Within HSE06 without dispersion (on r²SCAN+D4's structures), AgAuCl4 (C2/c, #15) (scheme: MBD-FI, parts: layers) is found to have a HSE06 exfoliation energy without dispersion correction of -1.7 meV/Å².